Compound	Case	Functional	Remark	Result
Σ75 (7-51)[11-2] symmetric tilt grain boundary in fcc Al	-	RPBE	not checked against measurements	ideal work of separation 1.46 J m-2
the Σ11 (7 7 10)/(1 1 14)[1-10] asymmetric tilt grain boundary in bcc Ta	-	r²SCAN	not checked against measurements; a lower structure may exist; may depend on the cell's size	ideal work of separation 4.46 J m-2
Σ41 (540)[001] symmetric tilt grain boundary in diamond-cubic Si	-	HSE	not checked against measurements; may depend on the cell's size	ideal work of separation 2.76 J m-2
interface between two C11b MoSi$_2$(110) slabs with an interlayer of 15.5 O atoms per nm²	bottom-to-top order, close-packed directions parallel	GGA-PBEsol	the same calculation in r2SCAN missed its lab check; an idealized interface; the parted faces rebuild; a lower structure may exist	work of separation at the weakest cut 0.55 J m-2
(221)[1$\bar{1}$0] symmetric tilt grain boundary in WSi$_2$ with the C11b structure	-	RPBE	not checked against measurements	ideal work of separation 2.87 J m-2
Σ9 (221)[1-10] symmetric tilt grain boundary in CsCl-type RuAl	-	r²SCAN	not checked against measurements	ideal work of separation 3.98 J m-2
CsCl-type NiAl(110)–B–CsCl-type NiAl(110) junction with 6.9 B atoms per nm²	bottom-to-top order, close-packed directions parallel	RPBE	the same calculation in r2SCAN missed its lab check; an idealized interface; the parted faces rebuild; a lower structure may exist	work of separation at the weakest cut 2.69 J m-2
Σ85 (13 1 0)[001] symmetric tilt grain boundary in bcc W	-	r²SCAN	not checked against measurements	ideal work of separation 6.98 J m-2
[1$\bar{1}$0] symmetric tilt boundary Σ11(332) in BCC iron	-	RPBE	not checked against measurements	ideal work of separation 3.41 J m-2
Σ59 (7-13)[11-2] symmetric tilt grain boundary in diamond-cubic Ge	-	HSE	not checked against measurements; the cut leaves faces that lie above the crystal's plain ones	ideal work of separation 1.80 J m-2
the Σ7 (321)[-111] symmetric tilt grain boundary in rock-salt HfN	-	r²SCAN	not checked against measurements	ideal work of separation 2.82 J m-2
(10$\bar{1}$6) twin grain boundary in WC-structure TaN	-	GGA-PBEsol	not checked against measurements	ideal work of separation 4.98 J m-2
Σ25 (430)/[001] symmetric tilt boundary in fcc copper	-	GGA-PBEsol	not checked against measurements; may depend on the cell's size	ideal work of separation 3.30 J m-2
CsCl-type RhAl(110)–Cl–CsCl-type RhAl(110) junction with 8 Cl atoms per nm²	bottom-to-top order, close-packed directions parallel	r²SCAN	this method missed its lab check; an idealized interface	work of separation at the weakest cut 0.24 J m-2
Rh/O/Rh sandwich with fcc (111) leads and an O coverage of 28.4 atoms/nm²	stack order from bottom to top, close-packed directions parallel, twin-related electrodes	RPBE	the same calculation in r2SCAN missed its lab check; an idealized interface; the parted faces rebuild	work of separation at the weakest cut 0.28 J m-2
MnP-type PtSi(010)–F–MnP-type PtSi(010) junction with 7.5 F atoms per nm²	bottom-to-top order, close-packed directions parallel	GGA-PBEsol	the same calculation in r2SCAN missed its lab check; an idealized interface; the parted faces rebuild	work of separation at the weakest cut 0.80 J m-2